First-principles data

1. CuIn31O32 [I4mm, tetragonal]: r2SCAN (remark: the magnetic order is undecided) magnetic moment per atom 0.0 μB/atom
2. Ag3PdF6 [P21/c, monoclinic]: r2SCAN magnetic moment per atom 0.1 μB/atom
3. Mn2RhSe4 [C2/m]: r2SCAN magnetic moment per atom 0.0 μB/atom
4. ThW2SiC [Cmcm, orthorhombic]: r2SCAN magnetic moment per atom 0.0 μB/atom
5. Y4TaN5 [I4]: r2SCAN+rVV10 magnetic moment per atom 0.0 μB/atom
6. Nd4Au5Zn3 [Pm, monoclinic]: r2SCAN (remark: 4f moments left out) magnetic moment per atom 0.0 μB/atom
7. ilmenite-type LiAsO3 [R-3]: HSE06 magnetic moment per atom 0.0 μB/atom
8. Ti5In2 [P21/m, monoclinic]: r2SCAN magnetic moment per atom 0.0 μB/atom
9. GaAl2P3 [Cc, monoclinic]: B3LYP magnetic moment per atom 0.0 μB/atom
10. Ta2NbC3 [P-3m1, trigonal]: r2SCAN magnetic moment per atom 0.0 μB/atom
11. Al15RhGe16O48 [P312]: r2SCAN magnetic moment per atom 0.0 μB/atom
12. Mn3O4 [I41/amd, tetragonal]: HSE06 magnetic moment per atom 0.0 μB/atom; vs experimental value: saturation moment per atom = 0.264 μB (body-centred tetragonal)
13. ScSbSe3 [P21/m, monoclinic]: r2SCAN+rVV10 magnetic moment per atom 0.0 μB/atom
14. SrGaAlTe4 [I222, orthorhombic]: r2SCAN+rVV10 magnetic moment per atom 0.0 μB/atom
15. Ba15SrO4F24 [Cm, monoclinic]: PBE0 magnetic moment per atom 0.0 μB/atom
16. tetragonal tungsten bronze Ba3Ta5O15: HSE06 magnetic moment per atom 0.0 μB/atom
17. AgGa5S8 [F-43m, cubic]: r2SCAN magnetic moment per atom 0.0 μB/atom
18. ZnSiBiSb [R3m, rhombohedral]: r2SCAN+rVV10 magnetic moment per atom 0.0 μB/atom
19. ScIn24Al7N32 [P1]: r2SCANh magnetic moment per atom 0.0 μB/atom
20. Sc5Si2Sb2 [Cmce, orthorhombic]: r2SCAN magnetic moment per atom 0.0 μB/atom
21. Sr2PtCu [P21/m, monoclinic]: r2SCAN magnetic moment per atom 0.0 μB/atom
22. GeAs2Te4 [R3m, rhombohedral]: r2SCAN+D4 magnetic moment per atom 0.0 μB/atom
23. Fe5Ga2Si [P4/mmm, tetragonal]: r2SCAN magnetic moment per atom 1.5 μB/atom
24. Cd(VO)2(PO4)2 [P21/c]: r2SCAN+U (remark: the magnetic order is undecided) magnetic moment per atom 0.1 μB/atom
25. Sr3CdO [P4/mmm, tetragonal]: r2SCAN magnetic moment per atom 0.0 μB/atom
26. zircon-type HoVO4: r2SCAN (remark: 4f moments left out) magnetic moment per atom 0.0 μB/atom
27. Sc2GaTe [Cmcm, orthorhombic]: PBEsol magnetic moment per atom 0.0 μB/atom
28. LiNdGeO4 [Pbcn]: HSE06 (remark: 4f moments left out) magnetic moment per atom 0.0 μB/atom
29. BiTe7S16 [R-3m, rhombohedral]: HSE06+D3 magnetic moment per atom 0.0 μB/atom
30. TiAs2O7 [C2/c, monoclinic]: HSE06 magnetic moment per atom 0.0 μB/atom
31. NbRuB [Pmma, orthorhombic]: r2SCAN magnetic moment per atom 0.0 μB/atom
32. NaCuAu [P4/nmm, tetragonal]: r2SCAN+rVV10 magnetic moment per atom 0.0 μB/atom